With r²SCAN+rVV10, we obtain for InICl2 (P-1, #2) a hull distance of 9 meV atom⁻¹, an E_coh of 2.85 eV per atom, a theoretical density of 4.11 g cm⁻³ and a SOC-corrected formation energy of -1.165 eV per atom. Calculations on BaCaSe2 (R-3m) with r²SCAN+rVV10 yield a hull distance of 40 meV atom⁻¹, an E_coh of 4.79 eV per atom and a theoretical density of 4.54 g cm⁻³. Calculations on PdH2I4 (P-1, #2) with r²SCAN+rVV10 yield a hull distance of 60 meV atom⁻¹, an E_coh of 2.19 eV per atom, a theoretical density of 4.83 g cm⁻³ and a SOC-corrected formation energy of -0.050 eV per atom. With r²SCAN+U, we obtain for Cs2KNpF6 (R-3m, #166) a hull distance of 23 meV atom⁻¹ and a theoretical density of 4.79 g cm⁻³.